Simulation summary

## substitutional Ru on the Cu sublattice at the Σ5 (310)/[001] STGB in θ-CuAl₂, ground-state solute position, one solute per 0.91 nm² of boundary
r2SCAN results
minimum Ru-Al distance from the solute: 2.39 Å
minimum Ru-Cu distance from the solute: 2.44 Å
atoms-in-molecules (AIM) charge of the Ru solute atom: -4.23 e
V_Vor(Ru solute): 12.1 Å³